Relaxed structures from a DFT study of these cases:
- Sb in place of one Mo atom 1.2 Å below the Si-terminated hexagonal MoSi2(10-11) surface
- Sb in place of one Mo atom 4.6 Å below the Si-terminated hexagonal MoSi2(10-11) surface

They can include metastable forms, forms that only their symmetry keeps from distorting, and reference structures, such as a clean host or a free molecule. Many lattices were held, and may come from another functional. Learned potentials proposed many of the starting structures, and made any amorphous part.

A slab (17 Mo, 1 Sb and 40 Si atoms), relaxed in rev-vdW-DF2 with the first 18 atoms held:
58
Lattice="8.0505 0 0 -2.6412 8.8361 0 0 0 23.8" pbc="T T F"
Si 4.406 2.539 5.5
Si 6.859 3.272 5.518
Si 3.085 6.957 5.5
Si 5.538 7.69 5.518
Si 1.932 0.578 6.096
Si 0.611 4.996 6.096
Mo 4.406 0.114 6.648
Si 6.879 0.835 6.639
Mo 3.085 4.532 6.648
Si 5.559 5.253 6.639
Mo 0.622 2.592 7.217
Mo -0.699 7.01 7.217
Si 3.085 2.107 7.795
Mo 5.548 2.862 7.786
Si 1.764 6.525 7.795
Mo 4.228 7.28 7.786
Si 0.632 0.189 8.338
Si -0.689 4.607 8.338
Si 5.5 0.48 8.894
Si 1.743 4.175 8.87
Si 4.177 4.897 8.894
Si 0.43 8.591 8.87
Si 7.319 2.184 9.501
Si 5.99 6.602 9.495
Si 2.889 6.865 10.044
Mo 1.734 1.724 10.082
Si 4.2 2.441 10.058
Mo 0.408 6.137 10.066
Mo 5.983 4.212 10.608
Mo 4.672 8.634 10.602
Mo 4.189 0.041 11.18
Si 0.392 3.704 11.218
Mo 2.858 4.465 11.183
Si -0.916 8.126 11.204
Si 5.988 1.78 11.703
Si 4.658 6.205 11.742
Si -0.958 5.762 12.324
Si 0.387 1.313 12.429
Si 2.788 2.125 12.439
Si 1.493 6.497 12.378
Si 4.614 3.816 12.96
Si 3.261 8.236 12.978
Mo 7.032 3.283 13.403
Mo -2.3 7.755 13.354
Si 1.525 3.985 13.528
Si 0.11 8.497 13.529
Mo 4.545 1.371 14.09
Mo 3.335 5.829 14.067
Mo 0.152 6.019 14.545
Si 7.069 0.982 14.571
Si 5.796 5.291 14.781
Si 1.903 7.783 15.17
Si 3.627 3.628 15.335
Si 4.499 7.675 15.737
Si 5.923 2.897 15.801
Si 0.226 3.502 15.753
Si -1.208 7.679 15.786
Sb 2.281 1.587 16.355

A slab (17 Mo, 1 Sb and 40 Si atoms), relaxed in rev-vdW-DF2 with the first 18 atoms held:
58
Lattice="8.0505 0 0 -2.6412 8.8361 0 0 0 23.8" pbc="T T F"
Si 4.406 2.539 5.5
Si 6.859 3.272 5.518
Si 3.085 6.957 5.5
Si 5.538 7.69 5.518
Si 1.932 0.578 6.096
Si 0.611 4.996 6.096
Mo 4.406 0.114 6.648
Si 6.879 0.835 6.639
Mo 3.085 4.532 6.648
Si 5.559 5.253 6.639
Mo 0.622 2.592 7.217
Mo -0.699 7.01 7.217
Si 3.085 2.107 7.795
Mo 5.548 2.862 7.786
Si 1.764 6.525 7.795
Mo 4.228 7.28 7.786
Si 0.632 0.189 8.338
Si -0.689 4.607 8.338
Si 5.504 0.474 8.894
Si 1.748 4.176 8.875
Si 4.183 4.902 8.893
Si 0.433 8.586 8.868
Si 7.315 2.18 9.497
Si 5.989 6.604 9.501
Mo 1.736 1.72 10.086
Si 4.203 2.441 10.054
Mo 0.409 6.136 10.056
Si 2.895 6.862 10.05
Mo 5.976 4.212 10.608
Mo 4.681 8.634 10.602
Mo 4.201 0.045 11.172
Si 0.381 3.699 11.204
Mo 2.863 4.465 11.202
Si -0.912 8.133 11.201
Si 5.993 1.784 11.698
Si 4.654 6.209 11.772
Si -0.973 5.776 12.299
Si 0.383 1.313 12.431
Si 2.836 2.117 12.401
Si 1.51 6.496 12.37
Si 4.615 3.842 13.042
Si 3.254 8.224 12.995
Mo 7.039 3.278 13.397
Mo -2.285 7.785 13.364
Si 1.487 4.059 13.466
Si 0.151 8.478 13.507
Mo 4.537 1.4 14.055
Mo 3.371 5.852 14.123
Mo 0.128 6.035 14.481
Si 7.028 0.974 14.559
Si 5.813 5.286 14.86
Si 3.067 3.36 15.184
Si 1.893 7.748 15.252
Si 0.405 3.759 15.718
Si 5.95 2.965 15.775
Si 4.573 7.723 15.768
Si -1.117 7.763 15.752
Sb 3.268 0.854 16.64

A slab (17 Mo, 1 Sb and 40 Si atoms), relaxed in rev-vdW-DF2 with the first 18 atoms held:
58
Lattice="8.0505 0 0 -2.6412 8.8361 0 0 0 23.8" pbc="T T F"
Si 4.406 2.539 5.5
Si 6.859 3.272 5.518
Si 3.085 6.957 5.5
Si 5.538 7.69 5.518
Si 1.932 0.578 6.096
Si 0.611 4.996 6.096
Mo 4.406 0.114 6.648
Si 6.879 0.835 6.639
Mo 3.085 4.532 6.648
Si 5.559 5.253 6.639
Mo 0.622 2.592 7.217
Mo -0.699 7.01 7.217
Si 3.085 2.107 7.795
Mo 5.548 2.862 7.786
Si 1.764 6.525 7.795
Mo 4.228 7.28 7.786
Si 0.632 0.189 8.338
Si -0.689 4.607 8.338
Si 5.496 0.48 8.892
Si 1.749 4.17 8.876
Si 4.179 4.904 8.893
Si 0.424 8.591 8.873
Si 7.304 2.183 9.505
Si 5.981 6.601 9.516
Si 4.208 2.436 10.049
Mo 1.729 1.721 10.064
Mo 0.41 6.136 10.067
Si 2.88 6.856 10.052
Mo 5.972 4.203 10.593
Mo 4.656 8.631 10.62
Mo 4.176 0.043 11.181
Si 0.393 3.711 11.226
Mo 2.844 4.483 11.198
Si -0.908 8.117 11.23
Si 4.645 6.176 11.749
Si 5.933 1.785 11.763
Si 0.334 1.373 12.304
Si -0.94 5.771 12.299
Si 2.788 2.075 12.375
Si 1.567 6.429 12.453
Si 3.27 8.176 13.004
Si 4.471 3.846 13.12
Mo 7.019 3.35 13.382
Mo 5.735 7.704 13.385
Si 1.525 4.15 13.581
Si 0.146 8.477 13.582
Mo 4.649 1.361 14.056
Mo 1.388 1.669 14.528
Mo 0.103 6.067 14.543
Si 7.102 0.898 14.63
Si 5.767 5.42 14.629
Si 2.013 7.691 15.129
Si 3.233 3.201 15.241
Si 0.174 3.667 15.737
Si 4.428 7.337 15.723
Si 5.942 2.873 15.775
Si -1.286 8.135 15.795
Sb 4.41 4.858 16.943

A slab (17 Mo, 1 Sb and 40 Si atoms), relaxed in rev-vdW-DF2 with the first 18 atoms held:
58
Lattice="8.0505 0 0 -2.6412 8.8361 0 0 0 23.8" pbc="T T F"
Si 4.406 2.539 5.5
Si 6.859 3.272 5.518
Si 3.085 6.957 5.5
Si 5.538 7.69 5.518
Si 1.932 0.578 6.096
Si 0.611 4.996 6.096
Mo 4.406 0.114 6.648
Si 6.879 0.835 6.639
Mo 3.085 4.532 6.648
Si 5.559 5.253 6.639
Mo 0.622 2.592 7.217
Mo -0.699 7.01 7.217
Si 3.085 2.107 7.795
Mo 5.548 2.862 7.786
Si 1.764 6.525 7.795
Mo 4.228 7.28 7.786
Si 0.632 0.189 8.338
Si -0.689 4.607 8.338
Si 5.502 0.48 8.884
Si 1.75 4.17 8.874
Si 4.18 4.903 8.889
Si 0.429 8.591 8.874
Si 7.308 2.181 9.501
Si 5.983 6.596 9.508
Si 4.205 2.44 10.05
Si 2.888 6.857 10.048
Mo 1.729 1.711 10.074
Mo 0.421 6.142 10.078
Mo 5.976 4.208 10.59
Mo 4.65 8.635 10.633
Mo 4.195 0.039 11.193
Si 0.391 3.702 11.203
Mo 2.851 4.484 11.197
Si -0.919 8.115 11.198
Si 5.949 1.789 11.743
Si 4.65 6.191 11.757
Si 0.333 1.366 12.34
Si -0.959 5.752 12.319
Si 2.81 2.096 12.372
Si 1.592 6.423 12.439
Si 3.318 8.23 13
Si 4.509 3.899 13.121
Mo 7.022 3.34 13.362
Mo -2.264 7.725 13.389
Si 1.478 4.109 13.509
Si 0.191 8.445 13.459
Mo 4.635 1.402 14.036
Mo 1.41 1.693 14.547
Mo 0.144 6.051 14.553
Si 7.069 0.797 14.849
Si 5.776 5.449 14.786
Si 3.238 3.342 15.255
Si 1.381 8.261 15.558
Si 5.754 3.119 15.72
Si 0.064 3.6 15.695
Si -1.165 8.175 15.753
Si 4.641 7.385 15.867
Sb 2.368 5.816 16.359

A slab (17 Mo, 1 Sb and 40 Si atoms), relaxed in rev-vdW-DF2 with the first 18 atoms held:
58
Lattice="8.0505 0 0 -2.6412 8.8361 0 0 0 23.8" pbc="T T F"
Si 4.406 2.539 5.5
Si 6.859 3.272 5.518
Si 3.085 6.957 5.5
Si 5.538 7.69 5.518
Si 1.932 0.578 6.096
Si 0.611 4.996 6.096
Mo 4.406 0.114 6.648
Si 6.879 0.835 6.639
Mo 3.085 4.532 6.648
Si 5.559 5.253 6.639
Mo 0.622 2.592 7.217
Mo -0.699 7.01 7.217
Si 3.085 2.107 7.795
Mo 5.548 2.862 7.786
Si 1.764 6.525 7.795
Mo 4.228 7.28 7.786
Si 0.632 0.189 8.338
Si -0.689 4.607 8.338
Si 5.502 0.475 8.898
Si 1.74 4.172 8.88
Si 4.179 4.889 8.892
Si 0.432 8.59 8.868
Si 7.308 2.175 9.486
Si 5.986 6.618 9.509
Si 4.225 2.419 10.049
Si 2.893 6.868 10.039
Mo 1.732 1.716 10.089
Mo 0.401 6.137 10.057
Mo 5.957 4.22 10.644
Mo 4.665 8.638 10.624
Mo 4.207 0.028 11.161
Si 0.344 3.667 11.221
Mo 2.844 4.457 11.186
Si -0.91 8.136 11.211
Si 4.652 6.19 11.744
Si 6.007 1.853 11.844
Si -0.966 5.744 12.329
Si 0.381 1.378 12.386
Si 2.834 2.09 12.379
Si 1.512 6.499 12.353
Si 4.703 3.779 12.922
Si 3.303 8.259 12.995
Si 1.469 4.05 13.443
Mo -2.276 7.753 13.382
Si 0.229 8.424 13.479
Mo 4.614 1.369 13.958
Mo 3.371 5.794 14.01
Mo 0.125 6.007 14.527
Si 7.088 1.025 14.748
Mo 1.549 1.626 14.656
Si 5.729 5.596 14.817
Si 3.337 3.424 15.163
Si 1.94 7.703 15.262
Si 0.454 3.669 15.587
Si 4.464 7.611 15.751
Si -1.19 7.858 15.779
Si 3.529 0.77 16.288
Sb 5.398 2.606 16.546

A slab (17 Mo, 1 Sb and 40 Si atoms), relaxed in rev-vdW-DF2 with the first 18 atoms held:
58
Lattice="8.0505 0 0 -2.6412 8.8361 0 0 0 23.8" pbc="T T F"
Si 4.406 2.539 5.5
Si 6.859 3.272 5.518
Si 3.085 6.957 5.5
Si 5.538 7.69 5.518
Si 1.932 0.578 6.096
Si 0.611 4.996 6.096
Mo 4.406 0.114 6.648
Si 6.879 0.835 6.639
Mo 3.085 4.532 6.648
Si 5.559 5.253 6.639
Mo 0.622 2.592 7.217
Mo -0.699 7.01 7.217
Si 3.085 2.107 7.795
Mo 5.548 2.862 7.786
Si 1.764 6.525 7.795
Mo 4.228 7.28 7.786
Si 0.632 0.189 8.338
Si -0.689 4.607 8.338
Si 5.498 0.476 8.899
Si 1.74 4.174 8.881
Si 4.179 4.89 8.899
Si 0.428 8.59 8.872
Si 7.303 2.18 9.492
Si 5.985 6.616 9.515
Si 2.89 6.866 10.045
Mo 1.725 1.716 10.071
Si 4.222 2.421 10.054
Mo 0.399 6.134 10.059
Mo 4.66 8.639 10.626
Mo 5.965 4.205 10.656
Mo 4.197 0.025 11.175
Si 0.374 3.689 11.206
Mo 2.847 4.471 11.182
Si -0.905 8.125 11.229
Si 4.667 6.187 11.734
Si 5.96 1.832 11.854
Si 0.369 1.385 12.331
Si 2.808 2.109 12.365
Si -0.966 5.737 12.358
Si 1.514 6.478 12.37
Si 4.713 3.775 12.931
Si 3.297 8.231 12.996
Mo -2.29 7.752 13.364
Si 0.188 8.48 13.541
Si 1.391 4.017 13.584
Mo 4.617 1.351 13.972
Mo 3.4 5.736 14.075
Mo 1.446 1.621 14.521
Mo 0.197 6.069 14.547
Si 7.068 1.067 14.658
Si 5.816 5.612 14.835
Si 3.293 3.293 15.043
Si 1.927 7.752 15.24
Si 4.469 7.571 15.733
Si -1.212 7.969 15.802
Sb 0.195 3.564 16.246
Si 2.112 5.448 16.36
Si 5.608 0.583 16.585

A slab (17 Mo, 1 Sb and 40 Si atoms), relaxed in rev-vdW-DF2 with the first 18 atoms held:
58
Lattice="8.0505 0 0 -2.6412 8.8361 0 0 0 23.8" pbc="T T F"
Si 4.406 2.539 5.5
Si 6.859 3.272 5.518
Si 3.085 6.957 5.5
Si 5.538 7.69 5.518
Si 1.932 0.578 6.096
Si 0.611 4.996 6.096
Mo 4.406 0.114 6.648
Si 6.879 0.835 6.639
Mo 3.085 4.532 6.648
Si 5.559 5.253 6.639
Mo 0.622 2.592 7.217
Mo -0.699 7.01 7.217
Si 3.085 2.107 7.795
Mo 5.548 2.862 7.786
Si 1.764 6.525 7.795
Mo 4.228 7.28 7.786
Si 0.632 0.189 8.338
Si -0.689 4.607 8.338
Si 4.284 4.918 8.799
Si 5.518 0.478 8.882
Si 1.708 4.134 8.856
Si 0.43 8.61 8.861
Si 7.321 2.173 9.492
Si 6.035 6.639 9.523
Si 4.285 2.357 9.993
Si 2.871 7.008 9.998
Mo 1.765 1.744 10.059
Mo 0.402 6.139 10.143
Mo 5.937 4.224 10.658
Mo 4.701 8.664 10.652
Si 0.308 3.75 11.147
Mo 4.207 0.072 11.203
Si -0.881 8.149 11.287
Sb 2.978 4.539 11.407
Si 5.998 1.849 11.8
Si 4.822 6.356 11.826
Si 0.402 1.405 12.367
Si 2.833 1.926 12.432
Si -0.886 5.778 12.448
Si 1.453 6.702 12.516
Si 3.36 8.319 13.061
Si 4.87 3.948 13.306
Mo -0.819 3.391 13.407
Mo -2.244 7.83 13.483
Si 0.231 8.555 13.682
Si 1.503 4.173 13.962
Mo 3.388 5.887 14.049
Mo 4.727 1.467 14.072
Mo 1.523 1.733 14.61
Mo 0.196 6.193 14.682
Si 7.179 0.966 14.834
Si 5.835 5.582 15.096
Si 3.379 3.368 15.276
Si 2.06 7.877 15.269
Si 5.89 3.158 15.749
Si 0.143 3.685 15.924
Si 4.514 7.531 15.876
Si -1.144 8.147 15.872
